Calculated properties

- Cd1 Pb1 Se2 [P4/mmm, #123]: MACE-MPA-0 (machine-learned potential) formation energy from the elements -0.2 eV atom⁻¹
- In1 Li1 Pd1 Zr1 [P4/nmm, #129]: MACE-MPA-0 (machine-learned potential) formation energy from the elements -0.4 eV atom⁻¹
- Ba3 Pb1 S4 [P4/mmm, #123]: r2SCAN formation energy from the elements -2.0 eV atom⁻¹
- C1 Ga2 Sc4 [I4/mmm, #139]: mBEEF formation energy from the elements -0.6 eV atom⁻¹
- Mn1 Ta1 V6 [Cmmm, #65]: PET-OMat-S (machine-learned potential) formation energy from the elements 0.0 eV atom⁻¹
- Ga4NAs2Sb [R3m]: MS-PBEl (remark: doubtful: it includes the strain energy of another functional's geometry) formation energy from the elements 0.0 eV atom⁻¹
- Mo4 Se10 Zr1 [P-3m1, #164]: r2SCAN-L (remark: doubtful: it includes the strain energy of another functional's geometry) formation energy from the elements -0.6 eV atom⁻¹
- Br5 I1 K2 Mo1 [I4mm, #107]: r2SCAN formation energy from the elements -1.4 eV atom⁻¹
- La1 Mn1 N1 P1 [P4/nmm, #129]: r2SCAN (remark: doubtful) formation energy from the elements -1.2 eV atom⁻¹
- Au1 Cd1 K1 Se2 [P2/c, #13]: mBEEF formation energy from the elements -0.8 eV atom⁻¹
- Al3 B1 Ga2 N6 [R3, #146]: RPA@r2SCAN (remark: doubtful: it includes the strain energy of another functional's geometry) formation energy from the elements -1.1 eV atom⁻¹
- Ge2 Nb2 Si1 Ti3 Zr1 [Amm2, #38]: MACE-MPA-0 (machine-learned potential) formation energy from the elements -0.7 eV atom⁻¹